First-principles data

Ga-V co-doped m-HfO2 (P21/c), 9.38 cat% Ga and 9.38 cat% V (0 GPa, Hf26Ga3V3O64 quasirandom supercell, single configuration) was studied in r²SCAN+rVV10, where its mean Z* of Ga equals 3.44 e, its mean Z* of Hf equals 5.23 e, its mean Z* of V equals 5.42 e and its mean Z* of O equals -2.54 e.

Within r²SCAN+rVV10, Hf0.25Zr0.75O2:Ga (Pca2₁, 6.25% cation-site substitution, 1.56% of O sites vacant for charge balance) (0 GPa, Zr23Hf7Ga2O63 quasirandom supercell, single configuration) is found to have a mean Z* of Ga of 3.50 e, a mean Z* of Zr of 5.32 e, a mean Z* of Hf of 5.23 e and a mean Z* of O of -2.63 e.

wurtzite GaN with Sr on 8.33% of the cation sites and Zr on 8.33% of the cation sites (stress-free, one quasi-random Ga40Sr4Zr4N48 cell) was studied in r²SCAN+rVV10, where its mean in-plane Born effective charge of Ga (plane normal to c) equals 2.68 e, its average Born effective charge of Ga along the c axis equals 2.80 e, its mean in-plane Born effective charge of Sr (plane normal to c) equals 2.30 e, its average Born effective charge of Sr along the c axis equals 2.52 e, its mean in-plane Born effective charge of Zr (plane normal to c) equals 3.89 e and its average Born effective charge of Zr along the c axis equals 4.41 e.